Sc₂Ru₁₂Si₇ (P6̄, no. 174); DFT (r2SCAN); ε2^inter(3 eV) 17; ε2^inter(5 eV) 9.5
TiAl₂Ge (I4/mmm, no. 139); DFT (r2SCAN); ε2^inter(0.5 eV) 10; ε2^inter(0.75 eV) 13; ε2^inter(1 eV) 29; ε2^inter(1.25 eV) 45; ε2^inter(1.5 eV) 32; ε2^inter(2 eV) 35
Ca2Ir2Ge2B (C2/m); DFT (r2SCAN); ε2^inter(0.5 eV) 18; ε2^inter(0.75 eV) 26; ε2^inter(1 eV) 21; ε2^inter(1.25 eV) 14; ε2^inter(1.5 eV) 18; ε2^inter(2 eV) 11
La₃Ag₂Zn₂Si₄ (Immm, no. 71); DFT (r2SCAN); ε2^inter(0.5 eV) 29; ε2^inter(0.75 eV) 27; ε2^inter(1 eV) 21; ε2^inter(1.25 eV) 21; ε2^inter(1.5 eV) 20; ε2^inter(2 eV) 21
Sc₂Ni₂Al (C2/c, no. 15); DFT (r2SCAN); ε2^inter(0.5 eV) 75; ε2^inter(0.75 eV) 51; ε2^inter(1 eV) 39; ε2^inter(1.25 eV) 30; ε2^inter(1.5 eV) 24; ε2^inter(2 eV) 17
ScHfAu₆ (Pmm2, no. 25); DFT (r2SCAN); ε2^inter(0.5 eV) 85; ε2^inter(0.75 eV) 39; ε2^inter(1 eV) 26; ε2^inter(1.25 eV) 21; ε2^inter(1.5 eV) 19; ε2^inter(2 eV) 14
CuZnSn (F4̄3m, no. 216); DFT (r2SCAN); ε2^inter(3 eV) 12; ε2^inter(5 eV) 4.9
V₃CrB₄ (Pmm2, no. 25); DFT (r2SCAN); ε2^inter(0.5 eV) 52; ε2^inter(0.75 eV) 39; ε2^inter(1 eV) 38; ε2^inter(1.25 eV) 36; ε2^inter(1.5 eV) 31; ε2^inter(2 eV) 21